DFT results

CCCC(ads) → 2 C2(ads) on NiSi2(111) with Si termination by r²SCAN+rVV10//rev-vdW-DF2 (remark: not checked against measurements; the surface itself rearranges) => ΔE of reaction with adsorbates at infinite separation 0.07 eV
Ni2Si thermal ALD recipe (substrate: Ni-terminated δ-Ni2Si(100), axis convention: b < a < c, pulse order: Ni(CH2CHCH2)2, SiCl4, H2), doses: 10 Pa for 2 s then 100 Pa for 10 s then 100 Pa for 10 s, with 5 s purges by a mean-field microkinetic model on r²SCAN+rVV10//rev-vdW-DF2 (worse than guessing on published processes) (remark: this model missed its lab check; growth from the precursor alone may be false; the precursor already loosens a ligand as it lands; the model has no sink for the precursor's carbon, so any that stays limits growth; unlimited, CVD-like growth from an endless supply of gas, off the film's composition, with solid C favoured) => net Ni atom uptake per ALD cycle at 200 °C 16 atoms/nm², net Si atom uptake per ALD cycle at 200 °C 0.57 atoms/nm², net Ni atom uptake per ALD cycle at 300 °C 460 atoms/nm², net Si atom uptake per ALD cycle at 300 °C 1.2 atoms/nm², net Ni atom uptake per ALD cycle at 400 °C 24000 atoms/nm², net Si atom uptake per ALD cycle at 400 °C 1.8 atoms/nm²
the reaction SiN(CH3)2* + H* → HN(CH3)2* + Si* on Si/Ti-terminated C54-TiSi2(131) (axes a < b < c) by RPBE//rev-vdW-DF2 => barrier height from the separately adsorbed reactants 1.05 eV
gas-phase reaction HfCp2Cl2 + cyclo[CH2SiH2CH2SiH2] → Hf(CH2SiH2CH2SiH2Cl)Cp2Cl, second reactant: a molecular model of a carbosilane ring of two Si; surface modeled: a low-k organosilicate by transition-state theory with Eckart tunneling on PW6B95-D3(BJ)//ωB97X-D3(BJ) (remark: not checked against measurements; another of the model's groups binds in the highest saddle, which may lie too low) => log₁₀ of the rate coefficient in cm³ molecule⁻¹ s⁻¹ at 100 °C in the high-pressure limit -36.8, log₁₀ of the rate coefficient in cm³ molecule⁻¹ s⁻¹ at 200 °C in the high-pressure limit -32.4, log₁₀ of the rate coefficient in cm³ molecule⁻¹ s⁻¹ at 300 °C in the high-pressure limit -29.5, log₁₀ of the rate coefficient in cm³ molecule⁻¹ s⁻¹ at 400 °C in the high-pressure limit -27.5
clean ruthenium (0001) surface, dicarbonyl(cyclopentadienyl)(ethyl)ruthenium adsorbed on a full inhibitor layer of (dimethylamino)trimethylsilane (bound by SiMe3(NMe2) → SiC5H14N* + ½ H2; 1.9 per nm²), less one molecule per cell,, cell footprint 1.57 nm² by r²SCAN+rVV10 (remark: not checked against measurements) => adsorption energy for molecular (undissociated) adsorption, negative if favorable -3.27 eV
magnesium monoxide, lithium atom occupying a magnesium lattice site (LiMg) by DD-RSH-CAM (remark: a lower state may be missing; this method missed its lab check on levels) => zero-phonon line for electron capture in charge state 0 6.66 eV, dFC (electron capture, initial charge state 0) 1.59 eV, ⟨ħω⟩ (e⁻ capture, initial q = 0) 68 meV, lower bound to the Huang-Rhys S factor for electron capture at a centre in charge state 0 23.5, classical NMP barrier (e⁻ capture, initial charge state 0) 4.05 eV, peak emission energy Eem for electron capture at charge 0 (if radiative) 5.07 eV
diruthenium phosphide (Pnma), r²SCAN geometry, b < a < c setting by HSE06 => ballistic conductance per unit area across the (001) plane 0.298 ×10¹⁵ S/m², ballistic conductance per unit area across the (100) plane 0.322 ×10¹⁵ S/m², ballistic conductance per unit area across the (010) plane 0.219 ×10¹⁵ S/m², ballistic conductance per unit area across the (110) plane 0.246 ×10¹⁵ S/m², ballistic conductance per unit area across the (101) plane 0.305 ×10¹⁵ S/m², ballistic conductance per unit area across the (011) plane 0.226 ×10¹⁵ S/m²
amorphous SiO2 film on amorphous InGaZnO4, O atom (bonded to 1 Si at 1.60 Å and 1 In at 2.07 Å with an angle of 131°; 5.4 Å from the defect's centre; 0.1 Å into the amorphous InGaZnO4 from the interface) at an O vacancy with added N (charge -1; 0.9 Å into the amorphous InGaZnO4 from the interface) in a stack by HSE06 ΔSCF (remark: atoms' shifts narrowly missed their lab check; one small model of the interface) => oxygen 1s binding energy minus its average over the interior of the amorphous InGaZnO4 lacking the defect -0.18 eV
fluorinated In2O3(111) surface of the bixbyite phase at a F coverage of 3.4 nm⁻², ligand transfer F* + Si(CH3)3(NMe2) → NMe2* + SiF(CH3)3, which hands NMe2 to a top In atom (originally bonded to 3 O and 3 F), simulation cell with a 1.78 nm² cross-section parallel to the surface by r²SCAN+rVV10 (remark: this method missed its lab check on barriers; a higher saddle may lie on the way; includes a rearrangement after desorption; the barrier may be largely the molecule's release from another site) => overall energy barrier, desorption included (largest energy rise from any state to any later state) 1.78 eV
reaction HfF(NH2)(g) + e⁻ → Hf(NH2)⁺(g) + F(g) + 2e⁻ by CCSD(T)//ωB97X-D3(BJ) (remark: not checked against measurements; the spin-orbit correction may lower a closed shell slightly too much) => 0 K thermochemical threshold energy 13.24 eV
gaseous AlFI, name: fluoroiodoaluminium by r²SCAN-D4//ωB97X-D3(BJ) (remark: not checked against measurements) => vertical IE 8.67 eV, EA (vertical) 1.65 eV, adiabatic EA 2.19 eV, anion vertical electron detachment energy (VEDE) 2.59 eV
isolated neutral Al–S diatomic system, lowest state found, referenced to the free atoms by scalar-relativistic PBE0 (remark: not checked against measurements) => E_int at R = 0.9 Å 81.91 eV, E_int at R = 1 Å 55.74 eV, E_int at R = 1.1 Å 37.69 eV, E_int at R = 1.2 Å 24.44 eV, E_int at R = 1.3 Å 14.64 eV, E_int at R = 1.4 Å 7.643 eV
amorphous Si3N4 with 4.3 NH2 and 4.3 NH per 100 Å² of surface, bis(acetylacetonato)dioxomolybdenum adsorbed on a full inhibitor layer of acetylacetone (enol) (bound by Hacac + NH2* → C5H7O2* + NH3; 3.4 per nm²), less one molecule per cell,, cell footprint 1.16 nm² by transition-state theory on r²SCAN+rVV10 (remark: not checked against measurements; crowded by its periodic images; one patch of a glass that a learned potential made; the slab has a lower form; with estimated vibrations) => Arrhenius activation energy for molecular desorption (250 °C) 1.01 eV, lg(A/s⁻¹) for desorption of the undissociated molecule, T = 250 °C 18.6, log10 k_des (k_des in s⁻¹) for desorption of the intact molecule at 150 °C 6.5, log10 k_des (k_des in s⁻¹) for desorption of the intact molecule at 250 °C 8.8, log10 k_des (k_des in s⁻¹) for desorption of the intact molecule at 350 °C 10.4
W–O bond-breaking step in the wet etching of WO3 (modeled by the WO2(OH)-OWO2OH cluster) by aqueous HO2⁻ with retention of the etchant's O–O bond, pathway with the entering group first bound to the metal, at 1 M etchant with 3 more explicit waters by ωB97M-V/SMD//B3LYP-D4 (remark: this method missed its lab check; rough, as its top isn't a saddle; the metal has fewer neighbors than in many solids, so may react far more easily than its film; the metal may hold too few waters; ωB97M-V's barriers on metals are below measured ones; forms with a further bridge, which can be much lower, were left out) => gas-phase electronic energy component of the Gibbs free energy of activation at 25 °C 12.7 kJ/mol, contribution of implicit solvation to the free energy of activation at 25 °C 14.4 kJ/mol, ΔZPE‡ at 25 °C -1.7 kJ/mol, thermal enthalpy contribution to ΔG‡ at 25 °C -2.6 kJ/mol, activation entropy term −TΔS‡ at 25 °C 3.9 kJ/mol
electron-attachment-induced cleavage of vapor-phase IrH2F2 into neutral IrHF2 and the atomic hydrogen anion by r²SCAN-D4//ωB97X-D3(BJ) (remark: not checked against measurements) => 0 K thermochemical threshold energy 1.87 eV
α-quartz silicon(IV) oxide (P3_221), oxygen–hydrogen complex (O(i)–H(i)), charge +1, C1 symmetry, atom: the defect's H, with 1 O as neighbours by r2SCAN => on-site force constant along the stiffest axis (all other atoms fixed) 34.2 eV/Å², intermediate principal value of the onsite force-constant tensor Φii (all other atoms clamped) 7.88 eV/Å², on-site force constant along the softest direction (all other atoms fixed) 1.73 eV/Å², harmonic zero-point energy difference (H minus D) 91 meV